β-Si3N4(0001) with 6.0 NH2 and 6.0 NH per nm², band of the bend of NH bonded to two Si (one mode per cell) at the reacting site before the step N-MoF5* + NH3 → N-MoF4(NH2)* + HF (earlier: MoF6 binds at N-H and loses F as HF; one surface proton had also moved), 1.5 nm² cell by r2SCAN+rVV10 (remark: such values missed their lab check in r2SCAN+rVV10) → harmonic normal-mode frequency 1227 cm^-1, harmonic wavenumber ν̃ of the deuterated analogue (D instead of H) 1025 cm^-1
organosilicate glass (SiCOH) with one methyl group to each Si (modelled as Si22C22O33H66), reaction Si-CH3 + NH3 → Si-NH2 + CH4 of one molecule with one Si-CH3 bond, at one 1.84 Å bond picked as typical, with the attacked Si bonded to 3 O and 1 C, and the leaving C to 3 H and 1 Si at angles of 109°, 111° and 113° to the bond by r2SCAN+rVV10 (remark: this method missed its lab check on reaction energies; the glass is a bond-switching model) → reaction energy ΔE (from the isolated molecule and bare glass, byproduct released as gas, negative if favorable) -0.70 eV
the gas-phase dissociative ionization e⁻ + Ga(NH2) → Ga⁺ + NH2 + 2 e⁻ by CCSD(T)//ωB97X-D3(BJ) (remark: not checked against measurements) → 0 K thermochemical limit for the reaction 9.67 eV
C₂F₃⁻ + I dissociation channel of isolated C₂F₃I⁻, parent molecule: trifluoroiodoethylene by ωB97M-V//ωB97X-D3(BJ) (remark: not checked against measurements) → 0 K dissociation energy 1.42 eV
clean (001) surface of C54-type TiSi₂, reaction Ru(tmm)(CO)3 → Ru(tmm)(CO)2* + CO* (Ru(tmm)(CO)3 = tricarbonyl(trimethylenemethane)ruthenium) at a full inhibitor layer of 3-hexyne (bound by hexyne → C6H9* + H*; 2.6 per nm²), 1.57 nm² cell by r2SCAN+rVV10 (remark: an unconfirmed saddle; the slab has a lower form) → Bader charge on the reacting Ti atom in the transition state 1.37 e, Bader charge on the reacting Ru atom in the transition state 0.88 e, Bader charge on the reacting C atom in the transition state 0.69 e
amorphous In-Zn-O with In:Zn = 5:1, In atom (neighbours O at 2.03, 2.15, 2.16, 2.31 and 2.36 Å; H at 1.82 Å; nearest metal Zn at 2.98 Å; 1.82 Å from the defect) at interstitial H (charge -1; as H on metal; nearest metals In at 1.8 Å, In at 2.6 Å, In at 2.7 Å, In at 3.0 Å and In at 3.1 Å) by r2SCAN meta-GGA (remark: not checked against measurements; a learned potential made the glass; usually not the lowest form at this charge; without the cell's charged background, about 0.2 eV higher per unit of positive charge; with the core hole its sign may differ) → initial-state In 1s core-level shift (CLS) from the mean In binding energy in the defect-free film -0.47 eV, initial-state ΔBE(In 1s) vs. the same atom without the defect -0.50 eV
PdBi in P63/mmc, r2SCAN structure by PBEsol + Boltzmann transport with a constant mean free path (remark: not checked against measurements) → three-axis average of the transverse orbital MR at a field-mean free path product of 100 T nm 0.89 %, three-axis average of the transverse orbital MR at a field-mean free path product of 1000 T nm 27 %, longitudinal orbital MR ratio [ρ(B) − ρ(0)]/ρ(0) at Bℓ = 100 T nm, three-axis mean 0.39 %, longitudinal orbital MR ratio [ρ(B) − ρ(0)]/ρ(0) at Bℓ = 1000 T nm, three-axis mean 11 %
gas-phase dissociative electron attachment e⁻ + CH3CO → CMe⁻ + O, parent molecule: acetyl radical by B2GP-PLYP-D3(BJ)//ωB97X-D3(BJ) (remark: not checked against measurements) → 0 K thermochemical limit for the reaction 7.33 eV
polar dissociation of an isolated FeF₂(CO)₂ molecule to FeF₂(CO)⁻ and CO⁺ by electron impact by PBE0-D3(BJ)//ωB97X-D3(BJ) (remark: not checked against measurements) → 0 K thermochemical limit for the reaction 12.75 eV
gas-phase dissociative ionization e⁻ + TaEtCl4 → TaCl4 + C2H5⁺ + 2 e⁻ by B2GP-PLYP-D3(BJ)//ωB97X-D3(BJ) (remark: not checked against measurements) → 0 K thermochemical limit for the reaction 10.41 eV
appearance of As⁺ from gas-phase AsO under electron impact (co-products: O + 2 e⁻) by ωB97M-V//ωB97X-D3(BJ) (remark: not checked against measurements; an atom's spin-orbit lowering may be too small) → 0 K thermochemical limit for the reaction 14.47 eV
an isolated pair of neutral Ga and Au atoms, lowest electronic state found, classical scattering by the repulsive part of the potential, Au striking Ga at rest, by laboratory energy by scalar-relativistic r2SCAN (remark: not checked against measurements) → nuclear stopping cross section at 382 eV 695 eV Å², nuclear stopping cross section at 1147 eV 1360 eV Å², nuclear stopping cross section at 3825 eV 2540 eV Å², nuclear stopping cross section at 11475 eV 4270 eV Å²
diamond cubic elemental silicon, manganese in an interstitial position, charge +2, spin 5/2, about Td symmetry, nucleus: Mn with 10 Si at 2.48 to 2.77 Å, part of the defect and with the most spin by r2SCAN on HSE06 geometries → net spin within the atom's Voronoi cell 3.866 electrons
gas-phase reaction Mg(nPr)2 → MgH(nPr) + propene by transition-state theory on PBE0-D3(BJ) (remark: not checked against measurements) → log10 of the high-pressure-limit rate constant in s⁻¹ at 200 °C -0.8, log10 of the high-pressure-limit rate constant in s⁻¹ at 300 °C 1.7, log10 of the high-pressure-limit rate constant in s⁻¹ at 400 °C 3.5
amorphous 1:3:2 indium-gallium-zinc oxide, Ga atom (bonded to 4 O; to 5 O without the defect; 2.17 Å from the defect) at an O vacancy (charge +2; the missing O was bonded to 1 In and 3 Ga; nearest metals Ga at 2.2 Å, In at 2.3 Å, Ga at 2.5 Å, Ga at 2.6 Å and Ga at 3.0 Å) by HSE06 on r2SCAN geometries (remark: such values missed their lab check; a learned potential made the glass) → gallium-71 quadrupolar coupling C_Q -14.1 MHz
amorphous HfO2 with 6.7 OH per nm², reaction O-H* + HfCp2Me2 → O-Hf(C5H5)Me2* + CpH (HfCp2Me2 = bis(cyclopentadienyl)dimethylhafnium) at a full inhibitor layer of aniline (bound by aniline + OH* → C6H6N* + H2O; 4.2 per nm²), less one molecule per cell,, 1.19 nm² cell by HSE06-D3(BJ)//r2SCAN+rVV10 (remark: not checked against measurements; a surface atom is drawn up, over an unknown barrier; one patch of a glass that a learned potential made) → reaction energy to the adsorbed products, relative to the separated reactants 0.87 eV, ΔE, separated reactants → separated products 0.92 eV
an isolated pair of neutral Tc atoms, lowest electronic state found, relative to the separate atoms by scalar-relativistic MP2 (remark: not checked against measurements) → interaction energy at a separation of 1 Å 177.2 eV, interaction energy at a separation of 1.1 Å 103.4 eV, interaction energy at a separation of 1.2 Å 58.90 eV, interaction energy at a separation of 1.3 Å 31.35 eV
gaseous InMe(iPr), name: isopropyl(methyl)indium by binary-encounter-Bethe (BEB) theory on Hartree-Fock orbitals with an ωB97M-V threshold (remark: not checked against measurements) → total electron-impact ionization cross section at the peak 15.9 Å², electron energy E_max at peak ionization cross section 72 eV
phosphosilicate glass with one P to eight Si (modelled as Si32P4O74), reaction P-O + HCl → P-Cl + H-O of one molecule with one P-O bond, at one 1.6 Å bond picked for a low transition state, with the attacked P bonded to 4 O, and the leaving O to 2 P at an angle of 133° to the bond by r2SCAN on r2SCAN+rVV10 geometries (remark: not checked against measurements; the glass is a bond-switching model) → energy of the pre-reaction complex relative to the gas-phase molecule and the bare glass -0.03 eV
gas-phase reaction Cr(PF3)3 → Cr(PF3)2 + PF3 by r2SCAN-D4//PBE0-D3(BJ) (remark: this method missed its lab check; a ground state's spin is unsure) → DH_298 (bond dissociation enthalpy) 124.3 kJ mol⁻¹
amorphous 2:1:3 indium-gallium-zinc oxide, O atom (bonded to 1 In, 2 Ga and 1 Zn; 2.85 Å from the defect) at an O vacancy holding one H (charge -1; as H on metal; the missing O was bonded to 2 In and 1 Zn; nearest metals Zn at 1.8 Å, In at 2.1 Å, In at 2.3 Å, In at 3.3 Å and In at 3.4 Å) by r2SCAN meta-GGA (remark: such values missed their lab check; a learned potential made the glass; metals trap two of the electrons, and in HSE06 such forms are almost never as stable as charge +1; includes a lasting rearrangement of the glass) → ¹⁷O C_Q 3.90 MHz, quadrupolar asymmetry 0.60
gaseous InH2Me⁻, doublet, anion of: dihydrido(methyl)indium by ωB97X-D3(BJ) → center-to-ligand In-H separation 1.793 Å, indium–carbon distance 2.225 Å, C–In–H valence angle 110 °, H–In–H angle 111 °
gas-phase reaction of Ru(C₆H₆) with H₂ giving the oxidative-addition product RuH₂(C₆H₆) by r2SCAN-D4 on a saddle from the learned potential OrbMol-v2 (remark: not checked against measurements; DFT didn't confirm this saddle) → relative electronic energy ΔE of the singlet TS (separated reactants as zero) 33.9 kJ mol⁻¹, transition-state electronic energy relative to the separated reactants (triplet path, step 1 of 2) -5.3 kJ/mol
w-AlN:Y with Y at 41.7% of cation sites, stress-free, one quasi-random Al28Y20N48 cell, single domain by HSE06 hybrid DFT (remark: not checked against measurements) → piezoelectric coefficient e33 2.35 C/m², piezoelectric coefficient e31 -0.77 C/m², piezoelectric coefficient e15 -0.37 C/m², effective e31 of a clamped film -2.26 C/m²